RbZr₂Ir₃Pd₂Al₂As₂ (space group P3̄m1)
functional: DFT (r2SCAN)
density: 9.21 g/cm³
energy above competing phases: 29 meV/atom
cohesive energy: 5.47 eV/atom
states at Fermi level: 0.27 per eV per atom